First-principles data

Formula; Case; Functional; Remark; Result
A-type lanthanum(III) oxide; N on the O site paired with H in an interstitial position, charge -1, spin 1/2, on the O site with 6 La at a mean 2.73 Å, about C3v symmetry, nucleus: O with 4 La at 2.33 to 2.42 Å, 3.82 Å from the atom with the most spin, mean of 3 alike; r2SCAN on HSE06 geometries; this charge is never the stable one; "quadrupole coupling eQVzz/h of ¹⁷O 0.72 MHz; net spin on the atom (in its Voronoi cell) 0.040 electrons"
zircon (ZrSiO4); Zr-site vacancy, charge -1, spin 1/2, about C1 symmetry, nucleus: O with 1 Si at 1.63 Å and 2 Zr at 2.13 to 2.34 Å, 2.76 Å from the atom with the most spin; HSE06; "this charge is never the stable one; the state is in doubt; the sign means little, as η is near 1"; "quadrupole coupling eQVzz/h of ¹⁷O 2.82 MHz; field-gradient asymmetry η 0.93"
monoclinic zirconium oxide; Ge on the Zr site paired with Sc on the Zr site, charge 0, spin 1/2, about C1 symmetry, nucleus: O with 3 Zr at 2.11 to 2.17 Å and 1 O at 2.16 Å, 2.16 Å from the atom with the most spin; r2SCAN on HSE06 geometries; a lower, rearranged state exists; "quadrupole coupling eQVzz/h of ¹⁷O -5.79 MHz; net spin on the atom (in its Voronoi cell) 0.422 electrons"
alpha-aluminium oxide; Os on the Al site, charge +3, spin 1, about C1 symmetry, nucleus: O with 1 Os at 1.83 Å and 3 Al at 1.93 to 2.17 Å, 1.83 Å from the atom with the most spin; r2SCAN on HSE06 geometries; the sign means little, as η is near 1; quadrupole coupling eQVzz/h of ¹⁷O -2.66 MHz
alpha-quartz silicon dioxide; Ge on the Si site paired with Sn on the Si site, charge -1, spin 1/2, about C1 symmetry, nucleus: O with 1 Si at 1.59 Å and 1 Sn at 2.02 Å, 2.02 Å from the atom with the most spin; DD-PBE0 on HSE06 geometries; "a lower, rearranged state exists; the sign means little, as η is near 1"; quadrupole coupling eQVzz/h of ¹⁷O 3.79 MHz
monoclinic hafnium dioxide; S on the O site paired with Y on the Hf site, charge 0, spin 1/2, on the O site with 3 Hf at a mean 2.08 Å, about C1 symmetry, nucleus: O with 3 Hf at 2.06 to 2.24 Å and 1 S at 2.35 Å, 2.35 Å from the atom with the most spin; r2SCAN on HSE06 geometries; this charge is never the stable one; "quadrupole coupling eQVzz/h of ¹⁷O -3.08 MHz; net spin on the atom (in its Voronoi cell) 0.273 electrons"
rutile titania; Ga on the Ti site paired with H in an interstitial position, charge -1, spin 1/2, about C1 symmetry, nucleus: O with 3 Ti at 1.86 to 2.04 Å, 2.04 Å from the atom with the most spin; HSE06; the sign means little, as η is near 1; "quadrupole coupling eQVzz/h of ¹⁷O 1.38 MHz; field-gradient asymmetry η 0.91"
bixbyite yttrium(III) oxide; N on the O site paired with an Y-site vacancy, charge -3, spin 1/2, on the Y site with 6 O at a mean 2.28 Å, about C1 symmetry, nucleus: O with 4 Y at 2.23 to 2.43 Å, 2.87 Å from the atom with the most spin; r2SCAN on HSE06 geometries; -; "quadrupole coupling eQVzz/h of ¹⁷O 0.72 MHz; net spin on the atom (in its Voronoi cell) 0.019 electrons"